the reaction IrCl(CO)3* → IrCl(CO)2* + CO* on Ir(111) precovered with 21.3 B per nm² (1.03 nm² cell) was studied in RPBE//rev-vdW-DF2 (remark: the surface itself rearranges; an adsorbed state may be short-lived; the barrier may be too high, as the path starts above the reactants' lowest state; the search may have missed a lower arrangement of the layer), where its activation barrier from the adsorbed reactant equals 0.56 eV.